First-principles data

Calculations on an inhibitor layer of acetic acid (bound by AcOH → C2H3O2* + ½ H2) on clean c-TaN(100), distorted (1.54 nm² periodic slab, molecular surface concentration 0.6 nm⁻²) with r2SCAN+rVV10 (remark: its electronic state is in doubt; r2SCAN+rVV10's magnetism here may be an artefact) yield an electronic work function (eWF) of 3.08 eV.